Within PBEsol, a (100)-oriented monoclinic Mg2Zn3Al2 surface [C2/m, No. 12] (9.1 Å thick film) is found to have a density of states within about 0.2 eV of the Fermi level of 0.296 states/eV per atom.

Within r²SCAN, a (100)-oriented tetragonal CaMgZn2Al surface [I-4m2, No. 119] (10.5 Å thick film) is found to have a density of states within about 0.2 eV of the Fermi level of 0.521 states/eV per atom.

Within r²SCAN, a (010)-oriented monoclinic Mg4CuIn surface [C2/c, No. 15] (12.4 Å thick film) is found to have a density of states within about 0.2 eV of the Fermi level of 0.395 states/eV per atom.

a (10-10)-oriented trigonal Ti3Pd4In2 surface [P-3m1, No. 164] (7.7 Å thick film) was studied in r2SCAN+D3(BJ), where its density of states within about 0.2 eV of the Fermi level equals 0.772 states/eV per atom, its spin polarisation near the Fermi level equals -3.57 % and its largest spin moment on one atom equals 0.888 μB.